hybrid DFT (HSE06) run on CrPd₂O₆ (chromium palladium oxide) (space group C2/m), alternating spin-up and spin-down (001) planes finished: net magnetic moment μ = 0.00 μB per atom